DFT results

We ran r²SCAN+rVV10 on C12H9ClN2O2Ru (P-1) and found that its energy above hull (E_hull) is 224 meV/atom, its cohesive energy (E_coh) is 5.27 eV per atom and its volumetric mass density is 1.96 g/cm³.